- monoclinic SrSb₂O₄ (#12): HSE06 theoretical band gap 3.96 eV
- rhombohedral AgAsP₂Se₆ (#148): HSE06 theoretical band gap 1.86 eV